{"compound": "triclinic C16H28Co2N2O22P4", "space_group": "P-1", "method": "r2SCAN+rVV10", "elastic constant (C11) [GPa]": 54.7, "elastic constant (C12) [GPa]": 25.8, "elastic constant (C13) [GPa]": 25.8, "elastic constant (C22) [GPa]": 49.5, "elastic constant (C23) [GPa]": 17.3, "elastic constant (C33) [GPa]": 45.5}
{"compound": "Cs2TiS3", "space_group": "Cmcm", "method": "r2SCAN+rVV10", "electron mass (along c) [m_e]": 0.39, "electron mass (along a) [m_e]": 15, "electron mass (along b) [m_e]": 17}
{"compound": "Co7Ge3", "space_group": "C2/m", "method": "DFT (r2SCAN)", "plasma frequency [eV]": 4.92, "rms Fermi velocity [×10⁵ m/s]": 4.61, "resistivity times mean free path [×10⁻¹⁶ Ω m²]": 12.5, "lowest plasma frequency [eV]": 4.60, "highest plasma frequency [eV]": 5.23, "resistivity times mean free path along best axis [×10⁻¹⁶ Ω m²]": 10.4}
{"compound": "triclinic Ag5Al2", "space_group": "P-1", "method": "DFT (r2SCAN)", "mean Bader charge (Ag) [e]": -0.40, "mean Bader charge (Al) [e]": 0.99}
{"compound": "orthorhombic KLiIn2O4", "space_group": "Cmcm", "method": "hybrid DFT (HSE06)", "calculated band gap [eV]": 2.6}
{"compound": "ScMo5", "space_group": "C2/m", "method": "DFT (r2SCAN)", "absorption of a small sphere in water (400 to 700 nm) [μm²/μm³]": 9.7, "absorption of a small sphere in water (700 to 1350 nm) [μm²/μm³]": 3.5}
{"compound": "Fr2PtPo2", "space_group": "Immm", "method": "r2SCAN+rVV10", "distance to the next valence band [eV]": 0.29}
{"compound": "rhombohedral Mn3RuS6", "space_group": "R-3", "method": "DFT (r2SCAN)", "calculated band gap [eV]": 0.0}